Simulation summary

the aqueous reaction NH3 + Zr(OH)3(OZr(OH)3) → Zr(OH)3(NH2) + Zr(OH)4, undissociated molecules at 1 mol/L in pure water, no explicit solvent
functional: r2SCAN-D4/SMD//B3LYP-D4
remark: checked against only a few measurements
Gibbs energy of reaction at 25 °C: 69.0 kJ/mol

a free-standing (100) film of 6 cation layers cut from monoclinic (P21/c) ZrO2, with 3 H2O taken up on each face per 28 Å² cell
functional: r2SCAN+rVV10
remark: not checked against measurements
energy relative to the bulk monoclinic (P21/c) phase and free H2O at 0 K: -134.1 meV per cation

gas-phase dissociative ionization e⁻ + SiHMe(OEt) → SiHMe + OEt⁺ (rearranged) + 2 e⁻
functional: ωB97M-V//ωB97X-D3(BJ)
remark: not checked against measurements
thermochemical threshold energy at 0 K: 9.86 eV

In-doped layered hexagonal AlN (41.7% of cation sites, layers held flat), fully relaxed, single Al28In20N48 SQS
functional: HSE06 on r2SCAN+rVV10 geometries
remark: this method missed its lab check
calculated band gap (counting any defect levels): 2.4 eV

melt-quenched amorphous InGaZnO4 (quench rate 270 K/ps), In atom (neighbours O at 2.10, 2.12, 2.14 and 2.14 Å; nearest metal In at 3.13 Å; 2.18 Å from the defect) with the most spin in its sphere at an O vacancy (charge +1; the missing O was bonded to 2 In, 1 Ga and 1 Zn; nearest metals Ga at 1.9 Å, Zn at 2.0 Å, In at 2.2 Å, In at 2.3 Å and Ga at 3.7 Å)
functional: r2SCAN
remark: not checked against measurements; a learned potential made the glass; it may ionize in a larger cell; this method's Ga and In couplings were 30 to 70% too small in two measured radicals; the isotropic part lacks core polarization; this form is never the stable one in HSE06
isotropic ¹¹⁵In hyperfine coupling: 1457 MHz
principal ¹¹⁵In hyperfine value (smallest in size): 1434 MHz
principal ¹¹⁵In hyperfine value (middle in size): 1435 MHz
principal ¹¹⁵In hyperfine value (largest in size): 1501 MHz

In-Zn-O in the amorphous phase (In:Zn at. ratio 1:3), In atom (with a share of the trapped electrons; neighbours O at 2.05, 2.12, 2.14 and 2.41 Å; nearest metal Zn at 2.90 Å; 1.98 Å from the defect) at an O vacancy (charge 0; the missing O was bonded to 1 In and 3 Zn; nearest metals Zn at 1.7 Å, Zn at 1.8 Å, In at 2.0 Å, Zn at 2.4 Å and In at 3.3 Å)
functional: r2SCAN ΔSCF
remark: not checked against measurements; a learned potential made the glass
core-level In 3d binding-energy shift (relative to its element's mean in the defect-free film): -0.05 eV

H/Ge(100)-(2×1) (1 ML, one H per dimer atom), C atom (in C3H9Si; bonded to 3 H and Si; one of 3 alike) of the adsorbed product of the step Ge-H* + SiMe3(NMe2) → Ge-SiMe3* + HNMe2, 0.78 nm⁻² coverage
functional: r2SCAN ΔSCF on r2SCAN+rVV10 geometries
remark: its lab check passed, but had no case like this; the product may have lower forms
core-level C 1s binding energy (from the vacuum level of the adsorbate-free surface, calibrated to one measured line): 288.83 eV

amorphous 2:1:3 indium-gallium-zinc oxide, Zn atom (bonded to 5 O; 2.15 Å from the defect) at an O vacancy holding two H (charge +2; as one H on metal and a hydroxyl; the missing O was bonded to 1 In and 3 Zn; nearest metals Zn at 1.7 Å, Zn at 2.2 Å, Zn at 2.2 Å, In at 2.5 Å and Zn at 3.0 Å)
functional: LAK on r2SCAN geometries
remark: such values missed their lab check; a learned potential made the glass
quadrupole coupling C_Q of ⁶⁷Zn: -24.4 MHz

silver–lanthanum neutral-atom pair in isolation, lowest state found, E(AB) − E(A) − E(B)
functional: scalar-relativistic Hartree-Fock
remark: not checked against measurements
interaction energy (0.8 Å apart): 723.4 eV
interaction energy (0.9 Å apart): 453.0 eV
interaction energy (1 Å apart): 282.8 eV
interaction energy (1.1 Å apart): 177.9 eV
interaction energy (1.2 Å apart): 114.1 eV
interaction energy (1.3 Å apart): 74.69 eV

the gas-phase dissociation CH2FCF3 → CF3CHF + H, parent molecule: 1,1,1,2-tetrafluoroethane
functional: ωB97M-V//ωB97X-D3(BJ)
remark: not checked against measurements
bond dissociation energy at 0 K: 4.30 eV

gas-phase dissociative ionization e⁻ + AlCl2(dmae) → AlCl(dmae) + Cl⁺ + 2 e⁻, dmae: 2-dimethylaminoethoxo
functional: B2GP-PLYP-D3(BJ)//ωB97X-D3(BJ)
remark: not checked against measurements
thermochemical threshold energy at 0 K: 18.27 eV

polar orthorhombic (Pca21) HfO2 with C on 3.12% of the cation sites, stress-free, one quasi-random Hf31CO64 cell, uniform polarization reversal with the polar and spacer layers swapping roles
functional: LDA
remark: not checked against measurements
energy of the reversed state relative to the start, with the dopants left in place: 67.9 meV per formula unit
spontaneous polarization (half the charge switched along c): 50.9 μC/cm²

the aqueous equilibrium [Al(H2O)6]³⁺ + CH3O3S⁻ ⇌ [Al(CH3O3S)(H2O)5]²⁺ + H2O, ligand, in any protonation state: methanesulfonate
functional: DLPNO-CCSD(T)/CBS//B3LYP-D4 plus ωB97M-V/SMD solvation with no outer waters
remark: the same calculation in ωB97M-V/SMD missed its lab check; the method's mean absolute error on like measurements is 9.5 log units
log10 of the binding constant at 25 °C: 4.8

O solute at an asymmetric (10 -9 -1 7)/(5 -11 6 7) boundary (θ = 22°) in HCP Ru, lowest-energy configuration found, 1.69 solute atoms/nm²
functional: PBEsol + Landauer transport
remark: the same calculation in r2SCAN missed its lab check on pure metals' clean boundaries; the solute changed the boundary's structure
specific resistance added to the clean boundary's: 0.057 fΩ m²
specific resistance: 0.725 fΩ m²
mean electron reflection probability (incident from the (10 -9 -1 7) grain): 52.8 %
mean electron reflection probability (incident from the (5 -11 6 7) grain): 54.0 %
Landauer conductance per area: 0.7366 ×10¹⁵ S/m²

CH3F on unpassivated NiSi(010) in Pnma notation (short axis = b), associative (non-dissociative) adsorption at 0.89 nm⁻²
functional: r2SCAN+rVV10
remark: the thin slab distorts; the surface is metastable, as it has a lower form
deformation energy of the surface: 0.02 eV
deformation energy of the adsorbate: 0.01 eV
interaction energy of the deformed adsorbate and surface: -0.40 eV
nonlocal dispersion term of the adsorption energy: -0.15 eV
zero-point energy change on adsorption: 0.03 eV
highest harmonic wavenumber of the adsorbate: 3144 cm-1

gas-phase dissociative ionization e⁻ + Ru(CO)4(NMe3) → Ru(CO)4 + NMe3⁺ + 2 e⁻
functional: B2GP-PLYP-D3(BJ)//ωB97X-D3(BJ)
remark: not checked against measurements
thermochemical threshold energy at 0 K: 8.88 eV